rev-vdW-DF2 gives cyclo[C(CH₂CH₃)(SiI₂)CHCHCHCH]* decomposition to adsorbed ethylcyclopentadienyl and SiI₂* over Ni/Si-terminated NiSi(111) a length of the breaking C-Si bond in the transition state of 2.24 Å, a magnitude of the imaginary vibrational wavenumber at the saddle point, slab kept rigid of 124 cm⁻¹, a q_ads(TS), net Bader charge of -1.42 e and a ΔZPE‡ (forward) of -0.03 eV.